Within HSE06 hybrid DFT, V_O with added H near the a-SiO2/a-InGaZnO4 interface (model 2) (at a depth of 5.7 Å in amorphous SiO2 from interface 2) (remark: one site in one model; the passivant doesn't stay bonded at the defect; its depth differs with its charge; not checked against measurements) is found to have an EB, positive when bound, relative to interstitial H 5.0 Å deep in amorphous SiO2, EF = E_VBM of amorphous InGaZnO4 of 0.35 eV.

Within rev-vdW-DF2, hexagonal Al3Hf5 in P63/mcm, No. 193 (remark: has imaginary modes) is found to have a maximum phonon frequency without non-analytical term correction (NAC) of 347 1/cm, a ZPE of 0.030 eV per atom and a vibrational entropy S_vib(298 K), per mol f.u. of 298.5 J/(mol K).

Within r²SCAN+rVV10, vacancy-compensated Y-doped Pca2₁ ZrO2, Y on 6.25% of cation sites and vacancies on 1.56% of O sites ((111) epitaxial film, -2% biaxial strain, alloy modeled by one Zr30Y2O63 SQS) is found to have an effective coordination number around Y of 6.4, an average bond length of Y of 2.245 Å, an effective coordination number around Zr of 6.7, an average bond length of Zr of 2.130 Å, an effective coordination number around O of 3.4 and an average bond length of O of 2.134 Å.

the first intermediate in the aqueous cleavage of the Si-N bond of Si(NH2)3-N(CH3)2 (a cluster model of SiCN) by water (helped by H3PO4) (3 further explicit waters, etchant at 1 mol/L, associative path; at this point: adduct) was studied in ωB97M-V/SMD//B3LYP-D4, where its Wiberg bond order (WBO) of the silicon–nitrogen bond to the leaving group equals 0.44, its IAO atomic charge at the Si centre equals 1.72 e, its leaving-nitrogen IAO charge equals -0.47 e and its Wiberg bond index of the newly formed Si–O bond equals 0.65.

Within r²SCAN+rVV10 with HSE06 band edges, Al in an interstitial position in orthorhombic GeSe (remark: a lower state may be missing) is found to have a zero-phonon line energy E_ZPL for capture of a hole by the defect with charge +2 of 0.84 eV and a structural relaxation energy after a defect of charge +2 captures a hole of 0.86 eV.

the reaction Ti(CH3)(Cp)* → Ti(Cp)* + CH3* on Si-terminated TiSi(210) (axes b < c < a) was studied in r²SCAN+rVV10//rev-vdW-DF2 (remark: the same calculation in rev-vdW-DF2 missed its lab check), where its forward activation barrier from the adsorbed reactant equals 1.16 eV.

an O vacancy next to 2 substitutional N on 2 neighboring O sites, near the interface of amorphous HfO2 on amorphous In2O3 (at a depth of 2.4 Å in amorphous In2O3 from interface 1) was studied in HSE06 hybrid DFT (remark: one site in one model; a metastable level; the glass itself may hold the carrier; a nearby site is lower; a lower state of another sort isn't counted; this method missed its lab check), where its E(+2/+1) − EV, with EV of amorphous In2O3 equals 1.89 eV.

An O atom (bonded to 4 In; 3.10 Å from the defect) at an O vacancy (charge +2; the missing O was bonded to 2 In, 1 Ga and 1 Zn; nearest metals Zn at 2.1 Å, In at 2.5 Å, In at 2.5 Å, Ga at 2.7 Å and In at 3.5 Å) in a-InGaZnO (In:Ga:Zn = 3:1:1) was studied in HSE06 on r²SCAN geometries (remark: such values missed their lab check; a learned potential made the glass; includes a lasting rearrangement of the glass), where its C_Q (e²qQ/h) of ¹⁷O equals 5.92 MHz.

Within ωB97X-D3(BJ), gaseous SnH2I2⁻ (doublet, anion of: dihydridodiiodotin) is found to have a zero-point energy EZP of 0.371 eV, a lowest harmonic vibrational wavenumber of 48 1/cm and a highest harmonic frequency ω_max of 1840 1/cm.

Au in an interstitial position in monoclinic HfO2 (charge +3, atom: O with 1 Au at 1.99 Å and 3 Hf at 2.17 to 2.28 Å, 2.0 Å from the defect) was studied in PBEsol ΔSCF on r²SCAN geometries (remark: such values missed their lab check), where its O 1s binding energy shift with respect to the corresponding site in the pristine bulk equals 1.79 eV and its O 1s core-level binding energy shift relative to the average over O sites in the perfect crystal equals 1.55 eV.

the reaction SiBr* + H* → HBr* + Si* on Si/Ti-terminated C54-TiSi2(131) (axes a < b < c) was studied in harmonic transition-state theory on rev-vdW-DF2 (remark: this method missed its lab check on barriers; a lower minimum lies just before the saddle; the saddle is mainly another motion than the bond's breaking), where its log10 of the site-normalized forward rate constant in s⁻¹ at unit coverages, 200 °C equals 5.8, its log10 of the site-normalized forward rate constant in s⁻¹ at unit coverages, 300 °C equals 7.3 and its log10 of the site-normalized forward rate constant in s⁻¹ at unit coverages, 400 °C equals 8.3.

K interstitial in a-LaAlO3 (q = +1, EF = Eg/2 above the VBM, average of the lowest-energy sites of all cells) was studied in r²SCAN+rVV10 on r²SCAN geometries (remark: not checked against measurements; a learned potential made the glass), where its E_sol (ref. bulk K) equals -1.08 eV and its solution energy relative to an isolated K atom equals -1.99 eV.